DFT results

amorphous Si3N4 with 4.3 NH2 and 4.3 NH per nm², reaction C11H19O2* + H2 → Hthd + H* at a full inhibitor layer of 2,2,6,6-tetramethyl-3,5-heptanedione (enol) (bound by Hthd + NH2* → C11H19O2* + NH3; 1.7 per nm²), 1.16 nm² cell, gas at 10 Pa | transition-state theory on rev-vdW-DF2//r²SCAN+rVV10 (remark: r2SCAN+rVV10 missed its lab check on layers' densities and losses; crowded by its periodic images; its edge-sharing tetrahedra may be unusually reactive; one patch of a glass that a learned potential made; the slab has a lower form) | log10 of the net rate per site in s⁻¹ at 150 °C, for this reaction in the absence of competing ones: -21.1 | log10 of the net rate per site in s⁻¹ at 250 °C, for this reaction in the absence of competing ones: -16.7 | log10 of the net rate per site in s⁻¹ at 350 °C, for this reaction in the absence of competing ones: -13.7 | log10 of the net rate per site in s⁻¹ at 450 °C, for this reaction in the absence of competing ones: -11.5
bare Ru(0001), reaction AlMe3 → AlMe2* + Me* (AlMe3 = trimethylaluminium) at a full inhibitor layer of bis(dimethylamino)dimethylsilane (bound by SiMe2(NMe2)2 → SiC6H17N2* + ½ H2; 1.9 per nm²), less one molecule per cell,, 1.57 nm² cell, gas at 10 Pa | transition-state theory on rev-vdW-DF2//r²SCAN+rVV10 (remark: not checked against measurements; an unconfirmed saddle; the product can fall back, so it assumes a further step that takes 1 s; with estimated vibrations) | log10 of the net rate per site in s⁻¹ at 150 °C, for this reaction in the absence of competing ones: 4.4 | log10 of the net rate per site in s⁻¹ at 250 °C, for this reaction in the absence of competing ones: 4.0 | log10 of the net rate per site in s⁻¹ at 350 °C, for this reaction in the absence of competing ones: 2.8
amorphous Al2O3 film surface with an areal OH density of 7.2/nm², reaction SiMe(NMe2)3 → SiMe(NMe2)2* + NMe2* (SiMe(NMe2)3 = tris(dimethylamino)(methyl)silane), 1.11 nm² cell, gas at 10 Pa | transition-state theory on HSE06-D3(BJ)//r²SCAN+rVV10 (remark: r2SCAN+rVV10 missed its lab check on sticking probabilities; a lower path may exist; one patch of a glass that a learned potential made; other bonds change too; the slab has a lower form; with estimated vibrations) | log10 of the net rate per site in s⁻¹ at 150 °C, for this reaction in the absence of competing ones: -13.6 | log10 of the net rate per site in s⁻¹ at 250 °C, for this reaction in the absence of competing ones: -12.1 | log10 of the net rate per site in s⁻¹ at 350 °C, for this reaction in the absence of competing ones: -11.1 | log10 of the net rate per site in s⁻¹ at 450 °C, for this reaction in the absence of competing ones: -10.4
model SiOCH: methylated a-SiO2, 2.8 Si-CH3 nm⁻², 1.4 OH nm⁻², reaction O-H* + GeCl4 → O-GeCl3* + HCl, 1.45 nm² cell, gas at 10 Pa | transition-state theory on r²SCAN+rVV10 (remark: this method missed its lab check on sticking probabilities; one patch of a glass that a learned potential made; the slab may have a lower form) | log10 of the net rate per site in s⁻¹ at 150 °C, for this reaction in the absence of competing ones: -7.4 | log10 of the net rate per site in s⁻¹ at 250 °C, for this reaction in the absence of competing ones: -6.1 | log10 of the net rate per site in s⁻¹ at 350 °C, for this reaction in the absence of competing ones: -5.2 | log10 of the net rate per site in s⁻¹ at 450 °C, for this reaction in the absence of competing ones: -4.5
Cu(111) (clean surface), reaction [C4H9O3P]H* + Hf(NEtMe)4 → [C4H9O3P]Hf(NEtMe)3* + HNEtMe (Hf(NEtMe)4 = tetrakis(ethylmethylamido)hafnium) at a full inhibitor layer of butylphosphonic acid (bound by BuPO3H2 → PC4H10O3* + ½ H2; 5.4 per nm²), less one molecule per cell,, 1.48 nm² cell, gas at 10 Pa | transition-state theory on optB88-vdW//r²SCAN+rVV10 (remark: not checked against measurements; a chelated product may be lower; a product has no bond to the surface, and might desorb; an unconfirmed saddle; the reference layer relaxed to a lower form; the separated products may be too high; with estimated vibrations) | log10 of the net rate per site in s⁻¹ at 150 °C, for this reaction in the absence of competing ones: -14.3 | log10 of the net rate per site in s⁻¹ at 250 °C, for this reaction in the absence of competing ones: -12.7 | log10 of the net rate per site in s⁻¹ at 350 °C, for this reaction in the absence of competing ones: -11.5
amorphous HfO2 film surface with an areal OH density of 6.7/nm², reaction Ru(tmm)(CO)3 → Ru(tmm)(CO)2* + CO (Ru(tmm)(CO)3 = tricarbonyl(trimethylenemethane)ruthenium) at a full inhibitor layer of acetylacetone (enol) (bound by Hacac + OH* → C5H7O2* + H2O; 3.3 per nm²), 1.19 nm² cell, gas at 10 Pa | transition-state theory on rev-vdW-DF2//r²SCAN+rVV10 (remark: not checked against measurements; from a constrained structure, not a true saddle; one patch of a glass that a learned potential made; the final products' energy is unknown; with estimated vibrations) | log10 of the net rate per site in s⁻¹ at 150 °C, for this reaction in the absence of competing ones: -45.5 | log10 of the net rate per site in s⁻¹ at 250 °C, for this reaction in the absence of competing ones: -36.9 | log10 of the net rate per site in s⁻¹ at 350 °C, for this reaction in the absence of competing ones: -31.0
clean TiN(100), reaction [C2H5O]* + MoO2Cl2 → Cl* + [C2H5O]MoO2Cl at a full inhibitor layer of ethanol (bound by EtOH → C2H5O* + ½ H2; 6.7 per nm²), less one molecule per cell,, 1.78 nm² cell, gas at 10 Pa | transition-state theory on r²SCAN+rVV10 (remark: not checked against measurements; its electronic state is in doubt; no saddle was found; the adsorbed product is only the whole precursor, with a bridging ligand; the products lie above the transition state; with estimated vibrations) | log10 of the net rate per site in s⁻¹ at 250 °C, for this reaction in the absence of competing ones: -19.9 | log10 of the net rate per site in s⁻¹ at 400 °C, for this reaction in the absence of competing ones: -10.9 | log10 of the net rate per site in s⁻¹ at 550 °C, for this reaction in the absence of competing ones: -5.2
W(110) (clean surface), reaction [C2H3O2]* + Ru(EtCp)2 → EtCp* + [C2H3O2]Ru(EtCp)* (Ru(EtCp)2 = bis(ethylcyclopentadienyl)ruthenium) at a full inhibitor layer of acetic acid (bound by AcOH → C2H3O2* + ½ H2; 7.4 per nm²), 1.48 nm² cell, gas at 10 Pa | transition-state theory on r²SCAN+rVV10 (remark: not checked against measurements; from a constrained structure, not a true saddle; the final products' energy is unknown; with estimated vibrations) | log10 of the net rate per site in s⁻¹ at 150 °C, for this reaction in the absence of competing ones: -109.2 | log10 of the net rate per site in s⁻¹ at 250 °C, for this reaction in the absence of competing ones: -88.7 | log10 of the net rate per site in s⁻¹ at 350 °C, for this reaction in the absence of competing ones: -74.7
hydroxylated monoclinic ZrO2(-111), with 4.5 bridging OH per nm², reaction [C4H9S]* + Ru(EtCp)2 → EtCp* + [C4H9S]Ru(EtCp) (Ru(EtCp)2 = bis(ethylcyclopentadienyl)ruthenium) at a full inhibitor layer of butanethiol (bound by BuSH + OH* → C4H9S* + H2O; 3.0 per nm²), 1.33 nm² cell, gas at 10 Pa | transition-state theory on r²SCAN+rVV10 (remark: not checked against measurements; no saddle was found; the products lie above the transition state; with estimated vibrations) | log10 of the net rate per site in s⁻¹ at 150 °C, for this reaction in the absence of competing ones: -32.2 | log10 of the net rate per site in s⁻¹ at 250 °C, for this reaction in the absence of competing ones: -25.2 | log10 of the net rate per site in s⁻¹ at 350 °C, for this reaction in the absence of competing ones: -20.5
amorphous Si2N2O surface terminated with 1.7 NH2, 3.4 OH and 3.4 NH groups per nm², reaction O-H* + HfCl4 → O-HfCl3* + HCl at a full inhibitor layer of (dimethylamino)trimethylsilane (bound by SiMe3(NMe2) + H* → SiC3H9* + C2H7N; 2.5 per nm²), less one molecule per cell,, 1.18 nm² cell, gas at 10 Pa | transition-state theory on optB88-vdW//r²SCAN+rVV10 (remark: not checked against measurements; its edge-sharing tetrahedra may be unusually reactive; no saddle was found; one patch of a glass that a learned potential made; the products lie above the transition state; the slab has a lower form; with estimated vibrations) | log10 of the net rate per site in s⁻¹ at 150 °C, for this reaction in the absence of competing ones: 4.0 | log10 of the net rate per site in s⁻¹ at 250 °C, for this reaction in the absence of competing ones: 3.5 | log10 of the net rate per site in s⁻¹ at 350 °C, for this reaction in the absence of competing ones: 2.8
Mo(110) (clean surface), reaction [C2H5O]* + Mo(CO)6 → [C2H5O]Mo(CO)5* + CO at a full inhibitor layer of ethanol (bound by EtOH → C2H5O* + ½ H2; 5.9 per nm²), less one molecule per cell,, 1.54 nm² cell, gas at 10 Pa | transition-state theory on rev-vdW-DF2//r²SCAN+rVV10 (remark: not checked against measurements; a structure isn't fully relaxed; an upper limit; from a constrained structure, not a true saddle; other bonds change too; the final products' energy is unknown; the reference layer relaxed to a lower form; the true top may be higher; with estimated vibrations) | log10 of the net rate per site in s⁻¹ at 150 °C, for this reaction in the absence of competing ones: -36.2 | log10 of the net rate per site in s⁻¹ at 250 °C, for this reaction in the absence of competing ones: -26.8 | log10 of the net rate per site in s⁻¹ at 350 °C, for this reaction in the absence of competing ones: -20.4
Co(0001) (clean surface), reaction Ru(tmm)(CO)3 → C7H5O3Ru* + H* (by C-H scission; Ru(tmm)(CO)3 = tricarbonyl(trimethylenemethane)ruthenium) at a full inhibitor layer of acetic acid (bound by AcOH → C2H3O2* + ½ H2; 6.8 per nm²), 1.47 nm² cell, gas at 10 Pa | transition-state theory on optB88-vdW//r²SCAN+rVV10 (remark: not checked against measurements; an unconfirmed saddle; assumes that the H is carried off; the inhibitors move aside, over an unknown barrier; with estimated vibrations) | log10 of the net rate per site in s⁻¹ at 150 °C, for this reaction in the absence of competing ones: -29.3 | log10 of the net rate per site in s⁻¹ at 250 °C, for this reaction in the absence of competing ones: -24.0 | log10 of the net rate per site in s⁻¹ at 350 °C, for this reaction in the absence of competing ones: -20.3